HSE06 hybrid DFT run on NSc2Sn (R-3m) finished: density of states N(E) averaged over approximately EF ± 0.2 eV = 0.234 states/eV per atom, average Fermi velocity = 6.681 10⁵ m/s
DFT (PBEsol) run on Ge4Si2Ti3 (C222) finished: density of states N(E) averaged over approximately EF ± 0.2 eV = 0.440 states/eV per atom, arithmetic mean of the Voigt and Reuss shear moduli = 107.3 GPa, E_VRH = 255.0 GPa, Hill-averaged Poisson ratio = 0.189, longitudinal sound velocity vl (polycrystalline) = 6.788 km s⁻¹, vt (polycrystal) = 4.206 km s⁻¹